DFT results

Within ωB97M-V//ωB97X-D3(BJ), the gas-phase dissociative electron attachment e⁻ + Ni(CO)2(NCMe) → Ni(CO)(NCMe)⁻ (rearranged) + CO (NCMe: acetonitrile) (remark: not checked against measurements; the double hybrid and the other functionals disagree) is found to have an E$_{th}$ (thermochemical, 0 K) of 0.74 eV. Within PBEsol on rescaled r²SCAN geometries, brittle cleavage along a (111) sheet of B solutes occupying Si lattice sites in CoSi$_2$ (cobalt disilicide) (Fm-3m, cubic) (CaF2-type structure, B areal density 2.05 nm⁻² or 1 per 4 in-plane primitive cells, neutral supercell, cut between layers spaced 1.53 Å, Si outermost on both faces) (remark: not checked against measurements) is found to have a change in relaxed ideal work of fracture per B atom (energy at the new surface minus that in the bulk, negative if embrittling) of -0.49 eV, a change in relaxed work of separation ΔW$_{sep}$/W$_{sep}$,0 relative to the pure crystal of -4.7 % and a relaxed work of separation W$_{sep}$ (both surfaces combined) of 3.26 J/m².